Computed values

Q: What does PBEsol give for monoclinic CaPbZrTiO6 (space group Pm, #6)?
A: The ω_max(Γ) of the simulation cell is 755.9 cm-1 and the directionally averaged hole effective mass (harmonic mean) is 2.331 m₀.

Task: estimate the MACE-MPA-0+D3(BJ) (machine-learned potential) result for tetragonal La2Y2Sc3AlO12 (space group P-4, #81).
Answer: ω_max(Γ) of the simulation cell 811.8 cm-1

Q: What does PBEsol give for rhombohedral NaTaO3 (space group R-3, #148)?
A: The ω_max(Γ) of the simulation cell is 780.5 cm-1.

Q: What does PBEsol give for cubic Ta3WC4 (space group Pm-3m, #221)?
A: The ω_max(Γ) of the simulation cell is 638.9 cm-1.

Task: estimate the r2SCAN result for CaSiO3 (space group R-3c).
Answer: ω_max(Γ) of the simulation cell 1094 cm-1

Task: estimate the r²SCAN+D3(BJ)-ATM result for tetragonal ordered MgSe0.5S0.5 (space group P4/mmm, #123).
Answer: ω_max(Γ) of the simulation cell 268.9 cm-1 and enthalpy of mixing ΔH_mix from the Fm-3m end members MgS and MgSe 21.95 meV atom⁻¹

Q: What does PBE+D3 give for rhombohedral CsO3Cl (space group R3m, #160)?
A: The ω_max(Γ) of the simulation cell is 892.8 cm-1.

Q: What does MACE-MPA-0+D3(BJ) (machine-learned potential) give for ScAlN2 (space group P4/mmm)?
A: The ω_max(Γ) of the simulation cell is 578.9 cm-1 and the enthalpy of mixing ΔH_mix from the Fm-3m end members ScN and AlN is 212.1 meV atom⁻¹.

Task: estimate the r2SCAN result for orthorhombic ordered CdS0.75Te0.25 (space group Pmm2, #25).
Answer: ω_max(Γ) of the simulation cell 281.9 cm-1

Q: What does SevenNet-0 (machine-learned potential) give for Ag2Nb2N3F3 (space group C2)?
A: The ω_max(Γ) of the simulation cell is 892.5 cm-1.

Task: estimate the SevenNet-l3i5 (machine-learned potential) result for monoclinic HfSnS3O (space group Cm, #8).
Answer: ω_max(Γ) of the simulation cell 639.8 cm-1

Task: estimate the PBEsol result for tetragonal ordered Al0.5In0.5N (space group P-4m2, #115).
Answer: ω_max(Γ) of the simulation cell 648.4 cm-1

Q: What does SevenNet-l3i5 (machine-learned potential) give for LuYIr6B2C2 (space group P-6m2)?
A: The ω_max(Γ) of the simulation cell is 724.8 cm-1.

Q: What does optB88-vdW give for cubic ordered Cd0.75Hg0.25Te (space group P-43m, #215)?
A: The ω_max(Γ) of the simulation cell is 137.9 cm-1 and the enthalpy of mixing ΔH_mix from the F-43m end members CdTe and HgTe is 3.189 meV atom⁻¹.

Task: estimate the LDA result for hexagonal Sn2GeSi3C6 (space group P-62m, #189).
Answer: ω_max(Γ) of the simulation cell 1039 cm-1

Q: What does PBEsol give for thiogallate-type CdAl2Se4?
A: The ω_max(Γ) of the simulation cell is 370.7 cm-1.